1. CdMgZnSSe2 [Cc], -0.75% uniaxial deformation along [010]: HSE06 theoretical smallest direct gap 2.702 eV